Calculated properties

| Crystal | Case | Theory | Remark | E_bind (>0 if bound) with respect to 2 separate H_i at 5.0 Å inside a-InGaZnO4, EF at the a-InGaZnO4 conduction-band minimum [eV] |
|---|---|---|---|---|
| an O vacancy with added 2 H near the interface of amorphous SiO2 on amorphous InGaZnO4 (model 2) | 6.6 Å into the amorphous InGaZnO4 from interface 1 | DFT-r2SCAN | one site in one model; the passivant doesn't stay bonded at the defect; includes a wider rearrangement of the stack; an unsure charge correction; not checked against measurements | 2.92 |